{"compound": "rock-salt YSb", "space_group": "Fm-3m", "method": "optB86b-vdW", "calculated band gap [eV]": 0.0}